[PBE+D3(BJ)] Pt2SSeTe2 (space group Pm), S-site As, with 25% arsenic: a = 4.849 Å, lattice parameter b = 3.885 Å, unit-cell edge length c = 6.735 Å, average of the 3 shortest interatomic distances from the doping site = 2.557 Å, ΔV/V (per-atom volumes) = 0.556 %
[r2SCAN] Ga2Te5 (space group I4/m): a = 8.140 Å, unit-cell edge length c = 6.917 Å, volumetric mass density = 5.633 g/cm3, mean NN distance = 2.707 Å, minimum distance between any two atoms = 2.652 Å; vs experiment: a = 7.913, c = 6.848 Å (tetragonal), density = 5.85 g/cm³ (tetragonal, single crystal, directly measured density)
[MACE-MPA-0 (machine-learned potential)] CrMo3C2N2 (space group P-3m1), (11-20) surface plane, 4.2 Å thick film: E_surf = 2.12 J m⁻²
[r2SCAN+rVV10] Au2Ag (space group P-3m1), (0001) surface plane, 21.1 Å thick film (remark: doubtful: it includes the strain energy of another functional's geometry): E_surf = 1.03 J m⁻²
[r2SCAN] InGaAlAs3, slab model of the (010) surface, approximately 10 Å in thickness, {100}-oriented with respect to the parent tetragonal axes: theoretical direct gap Eg,dir = 1.397 eV
[PBEsol] PtCu2 (space group P-3m1), (11-20) surface, 5.4 Å film: D(E) averaged from about 0.2 eV below to about 0.2 eV above EF = 0.417 states/eV per atom
[PBEsol] HfVS4 (space group C2/m), 2D sheet, 1L: net spin moment = 0.17 μB/atom
[r2SCAN+D3(BJ)-ATM] TaNbSe8 (space group P422), (110) surface plane, 8.3 Å thick film: theoretical energy band gap = 0.00 eV
[Stillinger-Weber (force field)] Cd2Zn4S3Se3 (space group Cm): Debye temperature from elastic wave velocities = 311.6 K
[rev-vdW-DF2] YbGePI (space group R3m), 2D sheet, 1L: mean NN distance = 2.763 Å, geometric thickness (center to center of the outermost atoms) = 4.994 Å, a = 3.926 Å
[HSE06@PBE] CsCl (space group Pm-3m): theoretical energy band gap = 6.52 eV; vs experiment: band gap = 8.0 eV
[WC] cubic GaN, (110) surface plane, 11.3 Å thick film (remark: doubtful: it includes the strain energy of another functional's geometry): E_surf = 1.87 J m⁻²
[PBE+D3(BJ)] WTaS2Se2 (space group P3m1), neutral W-on-Ta antisite defect, simulation box of 24 atoms: average outward breathing displacement of the defect's nearest neighbours = -0.029 Å, maximum atomic displacement in the host lattice = 0.048 Å
[r2SCAN] MgCd2S3 (space group Imm2): a = 4.108 Å, lattice parameter b = 12.31 Å, unit-cell edge length c = 5.796 Å, volumetric mass density = 3.912 g/cm3, mean NN distance = 2.478 Å, minimum distance between any two atoms = 2.441 Å
[RPBE] Pd6Bi3SbSe4 (space group Cm): theoretical energy band gap = 0.00 eV
[HSE06@PBE] InGaSe2 (space group R3m), 2D sheet, thickness of 2 layers: theoretical direct gap Eg,dir = 1.732 eV
[PBEsol] SnSi2Ge3 (space group Imm2), (010) surface plane, H-terminated 6.0 Å slab: ionization potential = 4.21 eV
[PBE] Sc6InSnC2 (space group Fm-3m) (remark: doubtful): D(E) averaged from about 0.4 eV below to about 0.4 eV above EF = 0.331 states/eV per atom
[PBE] Pt2Mo-type VNi2 (space group Immm): D(E) averaged from about 0.4 eV below to about 0.4 eV above EF = 0.813 states/eV per atom
[r2SCAN+D4] SrZn2Sb2 (space group P-3m1), (11-20) surface plane, 4.6 Å thick film (remark: doubtful: it includes the strain energy of another functional's geometry): E_surf = 0.52 J m⁻²
[optB88-vdW] KLuF4 (space group R-3m), (11-20) surface plane, 7.7 Å thick film: theoretical direct gap Eg,dir = 5.871 eV
[LDA] Li4AlTaO6 (space group Amm2), (010) surface, 15.5 Å film: theoretical direct gap Eg,dir = 3.407 eV
[PBE] W2MoTe3Se3, sheet (remark: doubtful): electron affinity = 3.80 eV
[PW91] Ga2AlAs2N (space group Pm) (remark: doubtful: it includes the strain energy of another functional's geometry): ΔE_mix vs. Pm Ga2AlN3 and Pm Ga2AlAs3 = 226.3 meV per atom
[PBE+D3(BJ)] NbW3S8 (space group P-6m2), P substituting for S (site 3 of 4), 1 in 24: substitutional energy = 1.86 eV
[PBE+D3(BJ)] 3C-SiC, neutral Si vacancy, simulation box of 32 atoms: net spin magnetic moment per cell = 2 μB, max. atomic spin moment ms = 0.216 μB
[PBEsol+D3(BJ)] beta-brass (CuZn), (110) surface plane, 18.8 Å thick film: electron work function = 4.70 eV
[PBEsol] orthorhombic LiGaS2, (100) surface plane, 9.8 Å thick film: mean NN distance = 2.263 Å, separation of the film's two opposite outermost atomic planes = 8.166 Å, minimum distance between any two atoms = 2.195 Å
[r2SCAN+rVV10] Pt4O4SeS3 (space group P3m1): theoretical energy band gap = 0.73 eV
[PBEsol] CdO (space group Fm-3m), (110) surface plane, 9.9 Å thick film: E_surf = 1.36 J m⁻²; vs experiment: CdO (Fm-3m): mean surface energy = 0.5 J/m² (rough surface enthalpy from heat of dissolution of powder, heat of solution calorimetry)
[PBE] Mg2Cd2ZnHg3Te8 (space group Cm): formation enthalpy = -0.44 eV atom⁻¹
[r2SCAN] GeSb2SeTe3 (space group R3m) (remark: doubtful: it includes the strain energy of another functional's geometry): formation enthalpy = -0.11 eV atom⁻¹